Calculated properties

According to PBEsol on HSE06 geometries, a B(Si)-K(i) pair in alpha-quartz SiO2 [P3221, #154] (charge +1, spin 1/2, about C1 symmetry, nucleus: Si with 4 O at 1.59 to 1.65 Å, 1.65 Å from the atom with the most spin) has a net spin on the atom (in its Voronoi cell) of -0.008 electrons.
At the r²SCAN on r²SCAN+rVV10 geometries level, a free-standing (100) film of 6 cation layers cut from non-polar orthorhombic (Pbcn) Hf0.5Zr0.5O2 (indexed on a 4.9 × 5.7 × 5.2 Å cell, Hf and Zr in alternate planes, with 1 HF taken up on each face per 30 Å² cell) (remark: not checked against measurements; sensitive to the arrangement of H) shows a magnitude of the difference between its faces' vacuum levels of 0.01 eV.
At the HSE06 level, a N(O)-H(i) pair in o-HfO2 [Pca21, #29] (charge +1, spin 1/2, on the O site with 3 Hf at a mean 2.10 Å, about C1 symmetry, nucleus: Hf with 6 O at 2.05 to 2.20 Å, 1 N at 2.13 Å and 1 H at 2.56 Å, 2.13 Å from the atom with the most spin) (remark: this charge is never the stable one; the electron may be partly the host's own; the isotropic part lacks core polarization) shows an isotropic ¹⁷⁷Hf hyperfine coupling a of -17.5 MHz and an axial ¹⁷⁷Hf hyperfine coupling b (A∥ = a + 2b) of 1.52 MHz.
According to B3LYP-D4/C-PCM, the first transition state in the aqueous cleavage of the Si-C bond of SiF3-CH2OH (a cluster model of a low-k film, as made or after a plasma) by water (3 further explicit waters, in pure water, associative path; at this point: Si-O forms and H transfer) has a Si-C distance (bond to the leaving group) of 1.874 Å, a magnitude of the imaginary frequency of 144 cm-1, a Si-O distance (forming bond) of 2.314 Å and an angle between the forming bond and the bond to the leaving group of 176 degrees.
At the r2SCAN level, an O atom (bonded to 4 In; to 3 In without the defect; 2.90 Å from the defect) at interstitial H (charge -1; as a hydroxyl; nearest metals In at 2.6 Å, In at 2.7 Å, In at 2.7 Å, In at 2.7 Å and In at 2.9 Å) in amorphous In2O3 (remark: not checked against measurements; a learned potential made the glass; it may ionize in a larger cell; metals trap two of the electrons, and in HSE06 such forms are almost never as stable as charge +1; without the cell's charged background, about 0.2 eV higher per unit of positive charge; with the core hole its sign may differ) shows an initial-state O 1s binding-energy shift (relative to its element's mean in the defect-free film) of 0.28 eV and an initial-state O 1s binding-energy shift (relative to the same atom without the defect) of 0.10 eV.
At the ωB97X-D3(BJ) level, the first-order saddle point on the gas-phase ligand-exchange pathway from Mo(CH2CHCH2)4 + SiH2Cl2 to Mo(CH2CHCH2)3Cl + SiH2ClCH2CHCH2 (reaction path with spin multiplicity 1) shows a magnitude of the imaginary frequency of 47 cm-1 and a total Hirshfeld charge on the first reactant's atoms of 0.56 e.
At the RPBE//rev-vdW-DF2 level, the reaction Al(N(CH3)2)3* + ZrCl4* → Al(N(CH3)2)3Cl* + ZrCl3* on Al-terminated D023-ZrAl3(110) shows an activation barrier from the separately adsorbed reactants of 1.40 eV.
According to LAK on r²SCAN geometries, an O atom (bonded to 2 In and 1 Ga at 1.83 to 2.28 Å) in amorphous In-Ga-Zn-O (In:Ga:Zn = 3:2:1) (non-defective cell, melt-quench realization 7) (remark: such values missed their lab check; a learned potential made the glass) has a quadrupole coupling C_Q of ¹⁷O of -3.53 MHz.
According to HSE06 on r²SCAN geometries, an O atom (neighbours Ga at 1.80 Å (which has 4 O), Ga at 1.85 Å (4 O), Ga at 2.30 Å (4 O); 2.71 Å from the defect) at an O vacancy (charge +1; the missing O was bonded to 2 Ga and 1 Zn; nearest metals Ga at 1.7 Å, Ga at 2.5 Å, Zn at 2.6 Å, Ga at 2.9 Å and Ga at 3.5 Å) in amorphous In-Ga-Zn-O (In:Ga:Zn = 1:4:1) (remark: not checked against measurements; a learned potential made the glass; it may ionize in a larger cell; this form is never the stable one in HSE06) has an isotropic ¹⁷O hyperfine coupling of -127 MHz, a principal ¹⁷O hyperfine value (smallest in size) of -121 MHz, a principal ¹⁷O hyperfine value (middle in size) of -121 MHz and a principal ¹⁷O hyperfine value (largest in size) of -138 MHz.
According to HSE06 ΔSCF on r²SCAN geometries, a Ga atom (with a share of the trapped electrons; neighbours O at 1.87, 1.94 and 1.98 Å; nearest metal In at 2.69 Å; 2.42 Å from the defect) at interstitial H (charge -1; as a hydroxyl; nearest metals Ga at 2.4 Å, Ga at 2.7 Å, Ga at 2.7 Å, Zn at 2.7 Å and Zn at 2.7 Å) in amorphous In-Ga-Zn-O (In:Ga:Zn = 1:3:2) (remark: not checked against measurements; a learned potential made the glass; metals trap two of the electrons, and in HSE06 such forms are almost never as stable as charge +1; includes a lasting rearrangement of the glass; without the cell's charged background, about 0.2 eV higher per unit of positive charge) has a core-level Ga 2p binding-energy shift (relative to its element's mean in the defect-free film) of -0.08 eV.
At the r2SCAN level, an O atom (bonded to 3 Ga; 2.91 Å from the defect) at interstitial H (charge -1; as a hydroxyl; nearest metals Ga at 2.4 Å, Ga at 2.6 Å, Ga at 2.8 Å, Ga at 2.8 Å and Ga at 2.9 Å) in glassy Ga2O3 (remark: not checked against measurements; a learned potential made the glass; metals trap two of the electrons; without the cell's charged background, about 0.2 eV higher per unit of positive charge; with the core hole its sign may differ) shows an initial-state O 1s binding-energy shift (relative to its element's mean in the defect-free film) of 0.07 eV and an initial-state O 1s binding-energy shift (relative to the same atom without the defect) of -0.31 eV.
According to r2SCAN, an In atom (bonded to 5 O; 2.88 Å from the defect) at interstitial H (charge -1; as H on metal; nearest metals In at 1.7 Å, In at 2.1 Å, In at 2.9 Å, Ga at 3.0 Å and In at 3.6 Å) in amorphous In-Ga oxide (In:Ga = 3:1) (remark: such values missed their lab check, which had only other elements; a learned potential made the glass; usually not the lowest form at this charge; includes a lasting rearrangement of the glass) has a quadrupole coupling C_Q of ¹¹⁵In of 296 MHz and a field-gradient asymmetry η of 0.87.
According to RPBE//rev-vdW-DF2, the decomposition of chemisorbed or physisorbed CH3N(CH)CH2 to surface-bound CH3N(CH)CH and H on Al/Ru-terminated RuAl(110) (remark: not checked against measurements) has a reaction energy (each species adsorbed separately) of -0.30 eV.
At the HSE06 level, Ru on Al's site in wurtzite AlN [P63mc] (charge -2, spin 3/2, about C3v symmetry, nucleus: Ru with 4 N at 2.16 to 2.21 Å, part of the defect and with the most spin) (remark: transition-metal guests' couplings missed their lab check; the orbital term is left out, and may be large) shows an isotropic ¹⁰¹Ru hyperfine coupling a of 49.6 MHz and an axial ¹⁰¹Ru hyperfine coupling b (A∥ = a + 2b) of -2.85 MHz.
At the r2SCAN level, the B(i) defect in Au [Fm-3m, #225] (p(B2H6) = p(H2) = 1 bar, assuming no compound formation) (remark: this method missed its lab check on heats of solution) shows a log10 of the solubility in B atoms per host atom (100 °C) of -19.2, a log10 of the solubility in B atoms per host atom (400 °C) of -8.2 and a log10 of the solubility in B atoms per host atom (800 °C) of -3.0.
At the r2SCAN level, a Mg(Ga)-V(Ga) pair in zinc-blende GaAs [F-43m, #216] (charge -2, atom: As with 2 Ga at 2.47 Å, 1 Mg at 2.73 Å and 1 As at 2.82 Å, 1.9 Å from the defect) shows a Bader charge of As (ground state) of -0.62 e.